crystal	space group	system	lab value	method	remark	result
TlF3	Pnma	(010) surface, 3.5 Å thick	-	r2SCAN	-	electron affinity 7.02 eV
LiCrSe2	-	thin film exposing the (11-20) face, roughly 7 Å in thickness, a {110} face of the cubic parent, outermost lithium substituted with potassium	-	EV93	-	computed band gap 0.00 eV
La4InCl5	P-1	neutral vacancy on the lanthanum sublattice (next to 4 Cl and 2 In), 30-atom cell, μ_i = μ_i(pure element)	-	LDA	doubtful: it includes the strain energy of another functional's geometry	formation energy 1.65 eV
Li2MgTiO4	I-4m2	-	-	SOGGA	doubtful	hole mass (harmonic mean over directions) 1.451 m_e
TaWMo2Ru2Pt2	Cmmm	-	-	HSE06	-	computed band gap 0.00 eV
Mn3ReO6	P21/c	(010) surface, 10.5 Å film	-	r2SCAN+rVV10	not the ground state; doubtful	magnetic moment 1.20 μB per atom
Pd2CoCuIn8	I4/mmm	-	-	LDA	doubtful	energy of mixing from PdCoIn4 and PdCuIn4 in the P4/mmm structure -7.682 meV/atom
CaY2Te3	P-3m1	-	-	PBEsol	without LO-TO splitting	highest zone-center phonon 187 cm⁻¹
Mg3NiO4	Cmmm	-	-	vdW-DF-cx+U+SOC	-	largest spin moment on one atom 1.765 μB; largest orbital moment on one atom, in size 0.174 μB
In2GaAl3Sb6	Pmm2	neutral vacancy on the indium sublattice, 48-atom cell, μ_i = μ_i(pure element)	-	PBEsol	doubtful	formation energy 1.96 eV
SrNi4In2	I4/mcm	(100) surface, 7.8 Å thick	-	vdW-DF-cx	-	work function 3.91 eV
Ti2Fe3Ge2	R3m	-	-	r2SCAN	-	density of states within about 0.4 eV of the Fermi level 0.573 states/eV per atom; spin polarisation near the Fermi level -39.87 %; largest spin moment on one atom 1.628 μB
Ge8S3SeTe4	Cm	-	-	PBEsol	-	lattice constant a 17.77 Å; lattice constant b 3.975 Å; lattice constant c 12.97 Å; β of the conventional cell 124.5 °
MoGeSi	P4/nmm	(101) surface, 12.4 Å thick	-	r2SCAN	-	surface energy 2.13 J/m²
Mg4Pt2GaSi	P-6m2	(11-20) surface, 6.5 Å thick	-	PBEsol	-	density of states within about 0.2 eV of the Fermi level 0.507 states/eV per atom
Hf2ZrTi2S10	P3m1	Br substituting for S (site 8 of 10), 1 in 30	-	rVV10	-	substitution energy 0.27 eV
NbMnPt14	P4/mmm	palladium at the platinum position (site 1 of 5), 1 out of 28	-	HSE06	doubtful	substitution energy -0.26 eV
La2PtSe	R-3m	chlorine at the selenium position, 1 out of 7	-	OFR2	-	density of states within about 0.4 eV of the Fermi level 0.745 states/eV per atom
Zn2GaNO2	Cmc2_1	lead at the gallium position, 1 out of 6	-	LDA	doubtful	net spin moment of the cell 0.185 μB; largest spin moment on one atom 0.030 μB
Sc6GeS5	C2/m	-	-	PBEsol	-	formation energy -1.85 eV per atom
Mo8Ga40Ge	R-3	neutral Ga vacancy (site 1 of 8), 49-atom cell, from the pure elements	-	PBEsol	doubtful	formation energy 0.82 eV
Pb5Se2Te3	Immm	(100) surface, 8.9 Å thick	-	LDA	doubtful: it includes the strain energy of another functional's geometry	surface energy 0.41 J/m²
AuCu4	I4/m	(110) surface, 16.5 Å thick	Cu0.8Au0.2 (alloy): mean surface energy = 1.16 J/m² (1123 K)	LDA	doubtful: it includes the strain energy of another functional's geometry	surface energy 2.26 J/m²
perovskite LuGaO3	Pnma	(100) surface, 5.5 Å thick	-	HISS	-	computed smallest direct gap 4.810 eV
La2Ni2GeSi	P-6m2	neutral vacancy on the nickel sublattice (next to 3 Ge), supercell size: 24 atoms	-	r2SCAN	-	mean outward shift of the defect site's first shell of neighbours 0.113 Å; largest shift of a host atom 0.113 Å
Sc4C3	I-43d	lead at the scandium position, 1 out of 16	-	LDA	doubtful	net spin moment of the cell 0.000 μB; largest spin moment on one atom 0.000 μB
Y5CN4	R-3m	(11-20) surface, 6.9 Å thick	-	HSE06	doubtful	computed smallest direct gap 0.480 eV
HfRhGe	P-62m	-	-	PBEsol	-	volume 16.0 Å³ per atom
Ti8TaWCo6	I4/mmm	-	-	PBEsol	-	formation energy -0.30 eV per atom
V2CrGaO6	R3	neutral vacancy on the vanadium sublattice (site 2 of 2), 40-atom cell, μ_i = μ_i(pure element)	-	r2SCAN	-	formation energy 3.84 eV
MoWNi8	P2/m	-	-	r2SCAN+rVV10	-	density of states within about 0.4 eV of the Fermi level 1.121 states/eV per atom; spin polarisation near the Fermi level -51.35 %; largest spin moment on one atom 0.814 μB
scheelite GdNbO4	-	(001) surface, 5.5 Å thick	-	PBEsol	-	ionization energy 7.11 eV